{"compound": "ZB GaAs", "system": "Ga_As–C_As pair, charge 0, spin 1/2, about Cs symmetry, nucleus: As with 4 Ga at 2.45 to 2.47 Å, 4.02 Å from the atom with the most spin, mean of 2 alike", "method": "hybrid DFT (HSE06)", "remark": "probably depends on the cell's size; the isotropic part lacks core polarization; in a test radical the isotropic part was over 25% off the all-electron value", "isotropic part of the ⁷⁵As hyperfine interaction [MHz]": 32.1, "axial hyperfine interaction parameter b for ⁷⁵As (where A∥ = a + 2b) [MHz]": 24.0}